formula & symmetry & method & remark & intrinsic thermopower at 600 K with a scattering rate proportional to the density of states [μV K⁻¹] & intrinsic thermopower at 900 K with a scattering rate proportional to the density of states [μV K⁻¹] \\
\hline
marcasite-type iron diphosphide & Pnnm, no. 58 & r2SCAN + spin-orbit coupling & The undoped crystal's own electrons and holes change the coefficient by 10 μV/K or more up to 10¹⁹ per cm³ at 600 K and up to 10²⁰ at 900 K, and the second set's often at heavier doping and lower temperature too. Those values, of which some even have their sign reversed, hang on the gap, and on giving electrons and holes the same relaxation time. r2SCAN usually makes a gap too narrow. HSE06 gives these bands a gap of 1.54 eV & -523 & -371 \\